First-principles data

Al substituting for Ni at the Si-terminated NiSi₂(111)/Ti-terminated TiN(111) coincidence interface, solute at its lowest-energy site, one per 0.88 nm², with TiN strained -2.8% and -2.8% to fit a 7:12 surface-cell match at 10.9° rotation by r²SCAN (remark: an idealized interface, with no sites tried inside the TiN) => shortest Al-Si distance from the solute 2.45 Å, shortest Al-Ti distance from the solute 2.73 Å, Bader charge of the Al solute 1.55 e, Hirshfeld magnetic moment of the Al solute 0.00 μB, Voronoi volume of the Al solute 15.5 Å³